Computed values

Calculations on Cl_{i} in InAlP2 [P-4m2, #115] with DD-RSH-CAM yield a distance between Cl and its nearest neighbor P in the +1 charge state of 2.17 angstrom, a distance between Cl and its nearest neighbor Al in the 0 charge state of 2.14 angstrom and a distance between Cl and its nearest neighbor Al in the -1 charge state of 2.33 angstrom.
Calculations on Cl_{i} in GaAl3P4 [P-43m, #215] (alloy with an ordered atomic arrangement) with HSE06 yield a distance between Cl and its nearest neighbor P in the +1 charge state of 2.10 angstrom and a distance between Cl and its nearest neighbor Al in the -1 charge state of 2.31 angstrom.